Compound & System & Theory & Remark & Rising-edge energy at 0.25 Mb in the O K-edge absorption spectrum [eV] & O K-edge XAS centroid (528–548 eV) [eV] & Energy position of peak 1 of 3 in the O K-edge X-ray absorption near-edge structure [eV] & Photon energy of O K-edge absorption peak 2 of 3 [eV] & hν at O K-edge XAS peak 3 of 3 [eV] \\
\hline
a-InGaZnO₄ at a low density of 5.24 g/cm³ & O atom (neighbours Ga at 1.83 Å (which has 4 O), Zn at 1.99 Å (4 O), In at 2.04 Å (5 O)), quenched configuration 7, free of defects, after an energy-lowering rearrangement, broadening width 1 eV, measured ZnO peak used as the energy calibration standard & r2SCAN with a full core hole & such values missed their lab check; a learned potential made the glass & 531.45 & 538.49 & 534.3 & 537.8 & 540.9 \\